Computed values

Task: estimate the RPBE on rescaled r2SCAN geometries result for a self-supporting film (orientation (10$\bar{1}$0), thickness 0.48 nm) of Re (P6$_3$/mmc) (conduction along [1$\bar{2}$10] at 300 K, 4 layers of atoms, each face ending in Re and cut 0.80 Å above the layer beneath) (remark: not checked against measurements).
Answer: ballistic conductance divided by width (G$_b$/W) 9.18 G₀/nm, area-specific ballistic conductance G$_{bal}$/A 1.48 ×10¹⁵ S/m², area-normalized ballistic conductance relative to bulk 1.34 and conductivity normalised by its bulk value at the same constant τ 1.27